Computed values

compound & symmetry & case & theory & result \\
\hline
monoclinic C₂₀H₁₂CuN₂O₄ & No. 15 & neutral hydrogen monovacancy (VH), Wyckoff position 8f (0.16, 0.19, 0.4), in the H-rich limit & r2SCAN+rVV10 & E_f (unrelaxed) 2.63 eV; net moment change -1 μ_B \\
Sn5Se7 & C2/m & neutral Se vacancy, site 2d at 0 0.5 0.5, Se-rich & r2SCAN+rVV10 & E_f (unrelaxed) 1.39 eV \\
cubic terbium ruthenate (Tb₂Ru₂O₇) & No. 227 & neutral terbium monovacancy (VTb), Tb-rich growth conditions & r2SCAN & E_f (unrelaxed) 11.75 eV; change in total magnetic moment excluding 4f moments 2.9 μ_B \\
orthorhombic K₂NaAlP₂ & No. 72 & neutral aluminum monovacancy (VAl), Al-rich growth conditions & r2SCAN+rVV10 & E_f (unrelaxed) 4.86 eV; net moment change 3 μ_B \\